| Compound | Symmetry | Theory | Remark | net spin moment [μB/atom] |
|---|---|---|---|---|
| TlCsGe<sub>2</sub>Br<sub>6</sub> | Fm-3m | HSEsol | - | 0.00 |
| Re<sub>4</sub>B<sub>3</sub> | Pnma | DFT (r2SCAN) | - | 0.00 |
| K2MgI4 | Cmmm | r2SCAN+rVV10 | - | 0.00 |
| BiHoBa<sub>2</sub>O<sub>6</sub> | Fm-3m | DFT (PBE) | 4f moments left out | 0.00 |
| Ti7F27 | C2/m | r2SCAN+U | - | 0.00 |
| Ti2CuH2 | I4/mmm | r2SCAN+D3 | - | 0.00 |
| RbCoGe2O6 | C2/c | r2SCAN+rVV10 | - | 0.00 |
| TiSrLi<sub>2</sub>O<sub>4</sub> | I-42m | DFT (r2SCAN) | - | 0.00 |
| MoSrBa<sub>2</sub>O<sub>6</sub> | R3 | DFT (r2SCAN) | - | 0.00 |
| Na2PdO3 | C2/m | DFT (PBE) | - | 0.00 |
| LuCsF<sub>4</sub> | P-3m1 | hybrid DFT (HSE06) | - | 0.00 |
| FeLiSe<sub>2</sub> | Pc | r2SCAN+rVV10 | - | 0.00 |
| TiSi<sub>2</sub>O<sub>6</sub> | P4<sub>3</sub>2<sub>1</sub>2 | r2SCANh | - | 0.00 |
| Pb<sub>6</sub>TlPd | P4bm | DFT (r2SCAN) | - | 0.00 |
| RbFeF4 | C2/c | r2SCAN+U | - | 0.00 |
| WMnKBr<sub>6</sub> | Cm | r2SCAN+U+rVV10 | - | 0.00 |
| Sc<sub>2</sub>H | P3m1 | DFT (PBE) | - | 0.00 |
| LaCu2 | P6/mmm | DFT (r2SCAN) | - | 0.00 |
| CuKP | P6<sub>3</sub>/mmc | DFT (r2SCAN) | - | 0.00 |
| Ca6Co9Ni4Sb | I4/mcm | DFT (r2SCAN) | - | 0.87 |
| GaGeAsSe | P-3m1 | r2SCAN+rVV10 | - | 0.00 |
| CoB<sub>2</sub>O<sub>3</sub>F<sub>2</sub> | Cm | r2SCAN+U+rVV10 | - | 0.00 |
| Nb3Bi | Pm-3n | DFT (PBE) | - | 0.00 |
| La3ZrSb5 | P63/mcm | DFT-LDA | - | 0.00 |